[DFT-r2SCAN] a-ZrO2–Mg3Hf interface (remark: a learned potential made the glass): Φ_m of the separated electrode = 3.46 eV